Simulation summary

When the neutral H interstitial in monoclinic Al5BP6 (space group Cm) (36-atom supercell) is calculated with PBE+D3(BJ), the net spin magnetization integrated over the cell is 1 μ_B and the largest local spin magnetic moment μ_spin is 0.694 μ_B.
When the rhombohedral ordered Cd0.2Hg0.8Te(11-20) surface (space group R3m) (9.2 Å thick) is calculated with LDA, the IP is 5.1 eV.
We ran PBE+D3(BJ) on a neutral missing Hf atom (next to 6 S) in trigonal ordered Hf0.5Zr0.5S1.5Se0.5 (space group P3m1) (36-atom supercell) and found that its theoretical widest band gap in the vicinity of the Fermi level is 0.359 eV and its theoretical energy gap between occupied and unoccupied states is 0.359 eV.
When beta-Sn3N4 (space group P63/m) is calculated with PBEsol, the Hill shear modulus is 32.12 GPa, the VRH Young's modulus is 88.04 GPa, the elastic tensor component C11 is 142.8 GPa, the elastic tensor component C12 is 106.2 GPa, the elastic tensor component C13 is 69.82 GPa and the elastic tensor component C33 is 256.6 GPa. When Sn3N4 (γ, spinel, Fd-3m) is measured, the shear modulus is 64 GPa (nanoindentation).
We ran PBEsol on the orthorhombic MnFeP2(010) surface (space group Pmn21) (15.5 Å thick) and found that its net spin moment is 0.4 μB/atom.
We ran PBEsol on Zn substituting for Li (site 1 of 3) in Li4MoCrO8 (space group Amm2) (1 in 8) and found that its lattice parameter a is 6.274 angstrom, its lattice parameter b is 5.838 angstrom, its c is 8.576 angstrom, its average distance from the impurity site to the 4 nearest atoms is 2.026 angstrom and its change in average atomic volume is 0.685 %.
When Al replacing Sn in orthorhombic HfSnO4 (space group Cmmm) (doped at 1 in 4, biaxially strained by +1.6% in the (100) plane (tetragonal {110})) is calculated with PBE (remark: doubtful), the net spin magnetization integrated over the cell is 0.183 μ_B and the largest local spin magnetic moment μ_spin is 0.017 μ_B.
We ran PBEsol on the neutral F interstitial in α-magnesium antimonide (30-atom supercell) and found that its largest atomic shift in the host crystal is 0.548 angstrom.
We ran PBEsol on the tetragonal Ba122(101) surface (space group I4/mmm) (3.7 Å thick) and found that its surface energy γ is 1.1 J m⁻².
When monoclinic LiAgTa2Te6 (space group C2/m) is calculated with PET-OMat-S (machine-learned potential), the formation enthalpy is -0.3 eV atom⁻¹.
When the (010) surface of MnP-type ZrTe (space group Pnma) (5.6 Å film) is calculated with LDA, the density of electronic states g(E) within roughly 0.2 eV on either side of the Fermi level is 0.985 states/eV per atom.
We ran revPBE on the monoclinic ordered Zr0.5Ti0.5Si(010) surface (space group P21/m) (3.7 Å thick) and found that its density of electronic states g(E) within roughly 0.2 eV on either side of the Fermi level is 0.697 states/eV per atom.
When cubic Cs2KGaCl6 (space group F-43m) is calculated with LAK, the theoretical energy band gap is 4.7 eV.
When the (010) surface of SnSiO4 (space group Cmmm) (12.9 Å film) is calculated with HSE06, the theoretical energy band gap is 3.1 eV.
When Zr replacing Y in rhombohedral yttrium orthoaluminate (space group R32) (site fraction 1/8) is calculated with WC, the net spin magnetization integrated over the cell is 1 μ_B and the largest local spin magnetic moment μ_spin is 0.521 μ_B.
When L12 AgAu3 (space group Pm-3m) is calculated with EAM (force field), the Hill shear modulus is 32.22 GPa, the VRH Young's modulus is 90.43 GPa and the enthalpy of mixing ΔH_mix with respect to pure Fm-3m silver and Fm-3m gold is -3.975 meV atom⁻¹.